First-principles data

Calculations on a Sn substitutional on Ga complexed with interstitial O in InGaZnO$_{4}$ in P2/m (Ga and Zn ordered in rows, charge 0, spin 1/2, about C1 symmetry, nucleus: In with 7 O at 2.17 to 2.38 Å, 2.38 Å from the atom with the most spin) with HSE06 (remark: this charge is never the stable one; the isotropic part lacks core polarization) yield a smallest-magnitude principal value of the ¹¹⁵In hyperfine tensor of -82.6 MHz, a ¹¹⁵In A-tensor principal component (middle in magnitude) of -84.5 MHz and a ¹¹⁵In HFC tensor principal value of greatest magnitude of -89.3 MHz.
With HSE06, we obtain for Cu on In's site in bixbyite In2O3 in Ia-3 (charge 0, spin 1, on the In site with 6 O at a mean 2.18 Å, about S6 symmetry, nucleus: In with 6 O at 2.13 to 2.24 Å, 3.81 Å from the atom with the most spin, mean of 6 alike) (remark: the isotropic part lacks core polarization) a smallest-magnitude principal value of the ¹¹⁵In hyperfine tensor of -11.9 MHz, a ¹¹⁵In A-tensor principal component (middle in magnitude) of -15.5 MHz and a ¹¹⁵In HFC tensor principal value of greatest magnitude of -15.7 MHz.